Computed values

At the HISS level, substitutional Ga on the Al site (6-fold site) in CaY2Cu2Al7 [R-3m, No. 166] (1 out of 28) shows a density of states N(E) averaged over approximately EF ± 0.4 eV of 0.295 states/eV per atom. According to HSE06, the neutral In vacancy in Ba3InSe4Cl [I4/mcm, No. 140] (supercell size: 36 atoms) has a theoretical max. energy gap near EF of 1.424 eV, a theoretical electronic gap between occupied and empty levels of 1.424 eV, a total spin moment ms of the cell of 1 μB and a maximum spin magnetic moment on a single atom of 0.399 μB. At the MVS level, the neutral Y vacancy (next to 2 As, 1 Sb and 3 Se) in Y4SbAsSe2 [P2/m, No. 10] (supercell size: 32 atoms) shows a density of states N(E) averaged over approximately EF ± 0.4 eV of 0.273 states/eV per atom. At the LDA level, Rb2OsCl4Br2 [I4/mmm, No. 139] shows a density of states N(E) averaged over approximately EF ± 0.2 eV of 0.625 states/eV per atom, an electron spin polarization in an energy window around EF of -95.42 % and a maximum spin magnetic moment on a single atom of 1.408 μB.